Computed values

Compound & Space group & System & Functional & Remark & Average Fermi velocity [×10⁵ m/s] \\
\hline
W2As3 & No. 12 & r2SCAN structure, axes b < c < a & r²SCAN+SOC & - & 3.16 \\
Pt5Bi8I3 & C2/m & r2SCAN structure, axes b < c < a & LAK & without dispersion, so weakly bound layers or chains may lie too far apart & 5.05 \\